We ran PW6B95-D3(BJ)//ωB97X-D3(BJ) on the reactant complex of the gas-phase ligand exchange Ru(CH3)Cp(CO)2 + AlCl3 → RuCpCl(CO)2 + Al(CH3)Cl2 (singlet state) (remark: not checked against measurements) and found that its 298 K enthalpy referenced to the isolated reactants is -65.0 kJ/mol. When the band of the Si-O stretch of OH bonded to Si (one mode per cell) at the reacting site after the step O-H* + GaMe3 → O-GaMe2* + CH4 on α-cristobalite SiO2(101) with 4.9 single silanols per nm² (1.6 nm² cell) is calculated with r²SCAN+rVV10 (remark: not checked against measurements; the product may have lower forms), the IR intensity per cell from the dynamic dipole normal to the surface is 74 km/mol.